Calculations on a near-interface As dangling bond in Al$_2$O$_3$/In$_{0.5}$Ga$_{0.5}$As(110) with two As-Ga back bonds and one As-In back bond (1.0 Å into the In0.5Ga0.5As from interface 1, the upper (110) face of In0.5Ga0.5As against Al2O3, total charge 0, reaction: As• + H2O → As-OH + H) with RPBE (remark: one path at one site in one model; the released atom ends up bonded, not free; an end point may not be fully relaxed; the path dips below its start; not checked against measurements) yield an energy of reaction (final minus initial state) of 0.94 eV.